DFT results

| crystal | symmetry | case | theory | remark | result |
|---|---|---|---|---|---|
| NaH3N3C3O3Cl | R3m | - | r2SCAN | without LO-TO splitting | ω$_{max}$(Γ) 3302 cm⁻¹ |
| GaRuMg$_{2}$ | No. 194 | - | MACE-MPA-0 (machine-learned potential) | - | Voigt–Reuss–Hill shear modulus 39.25 GPa; Young's modulus (Voigt–Reuss–Hill average) 100.3 GPa; C$_{11}$ 139.4 GPa; C$_{12}$ 71.11 GPa; C$_{13}$ 37.43 GPa; C$_{33}$ 115.8 GPa |
| Ir$_{2}$Si | No. 139 | keeping the Pt$_{2}$Si lattice | r2SCAN | without LO-TO splitting | ω$_{max}$(Γ) 350 cm⁻¹ |
| RbCsGeBr$_{4}$ | No. 107 | +2% equibiaxial strain in (110), other strain components zero | GW (G₀W₀@r²SCAN) | - | calculated direct band gap 2.393 eV |
| V$_{4}$NbSc | No. 216 | - | MS2 | doubtful: it includes the strain energy of another functional's geometry | E$_{f}$ 0.15 eV/atom |
| GaPd$_{2}$Y$_{3}$ | No. 123 | - | HSE06 | - | calculated electronic band gap 0.00 eV |
| SnHgYb | No. 186 | +1% isotropic strain within the (0001) plane | r²SCAN+SOC | - | V/N 25.7 Å3/atom |
| MgScNO | P4/mmm | - | r2SCAN | - | calculated direct band gap 1.274 eV |
| HgCu$_{2}$GeTe$_{2}$SSe | No. 8 | uniaxial [001] strain of +1.2% | r2SCAN | - | a 8.370 angstrom; b lattice parameter 8.398 angstrom; c-axis lattice parameter 7.116 angstrom; ρ$_{calc}$ 6.328 g/cc; mean nearest-neighbor separation 2.432 angstrom; minimum distance from Ge to its nearest neighbors 2.294 angstrom |
| Cu$_{2}$V$_{3}$ | No. 139 | - | PBEsol | - | V/N 12.3 Å3/atom |
| HgAg$_{2}$SiS$_{2}$Se$_{2}$ | No. 5 | - | vdW-DF2 | - | V/N 27.0 Å3/atom |
| AlIn$_{4}$Ir$_{4}$B | No. 12 | - | HSE12s+SOC | - | V/N 16.6 Å3/atom |
| Al$_{2}$Co$_{6}$Zr$_{3}$Y | No. 160 | - | r²SCAN+rVV10 | - | mean density of states in a window of roughly ±0.4 eV centred on E$_{F}$ 0.975 states/eV per atom; mixing energy relative to Zr$_{2}$Co$_{3}$Al and Y$_{2}$Co$_{3}$Al in the R-3m structure 20.07 meV per atom |
| Ru$_{4}$Sr$_{2}$Ge$_{2}$AsP | No. 38 | - | r2SCAN | - | a 5.961 angstrom; b lattice parameter 5.958 angstrom; c-axis lattice parameter 10.62 angstrom; ρ$_{calc}$ 7.311 g/cc; mean nearest-neighbor separation 2.540 angstrom; avg. distance from Sr to its 22 NNs 3.560 angstrom |
| KRbCs$_{2}$F$_{4}$ | No. 10 | - | HSE12s | - | V/N 24.0 Å3/atom |
| InSr$_{2}$NaI$_{2}$Br$_{4}$ | No. 1 | at a pressure of 0.5 GPa | MACE-MPA-0 (machine-learned potential) | - | V/N 39.6 Å3/atom |